Computed values

When the ligand transfer F* + In(CH3)3 → CH3* + InF(CH3)2, which hands CH3 to a top Mg atom (originally bonded to 5 F) on MgF$_2$(110) surface (1.58 nm² cell) is calculated with r2SCAN+rVV10 (remark: the ligand ends on another atom), the C-Mg distance in the product between the atoms that were meant to bond is 3.82 angstrom.